Calculated properties

At the HSE06-D3(BJ)//r2SCAN+rVV10 with a ωB97M-V cluster correction level, the etch step (*Ge)(*GeH)(*Si)SiF + HF(g) → (*Ge)(*GeH)SiF2 + *SiH (HF breaking the Si-Si back bond) on hydrogen-passivated Si0.5Ge0.5(100)-2×1 surface with a single H bonded to every dimer atom (Si site with initial bond lengths Si–F 1.61 Å, Si–Si 2.36 Å, Si–Ge 2.40 and 2.46 Å, cleavage of the 2.36 Å bond, 1.22 nm² surface cell) (remark: not checked against measurements; one random arrangement of the alloy) shows an energy change on adsorption of the intact reactant (negative if bound) of -0.35 eV and a relative energy of the product (separated reactants = 0) of -0.98 eV.
According to LAK on r2SCAN geometries, an O atom (bonded to 1 In, 1 Ga and 2 Zn; 3.39 Å from the defect) at interstitial H (charge +1; as a hydroxyl; nearest metals Zn at 2.3 Å, Zn at 2.4 Å, In at 2.6 Å, Zn at 2.7 Å and Ga at 2.9 Å) in low-density amorphous structure of InGaZnO4 at 4.75 grams per cubic centimetre (remark: such values missed their lab check; a learned potential made the glass) has a ¹⁷O quadrupole coupling constant (C_Q) of -2.79 MHz.
According to HSE06 hybrid DFT, oxygen vacancy in a metal-insulator-metal structure with amorphous Al2O3 and Pt(111) electrodes (2.3 angstrom from the electrode's outer atomic plane at interface no. 1, bonding partners 2 Al and 1 Pt, 9.9×10¹³ per square centimetre) (remark: one site in one model; only metastable here; run without spin) has a number of electrons transferred from the defect to the electrode (Bader) of 1.12.
According to ωB97X-D3(BJ), gaseous Zr(vinyl)Cl3⁻ (doublet, anion of: trichloro(vinyl)zirconium) has a zero point energy (ZPE) of 1.179 eV.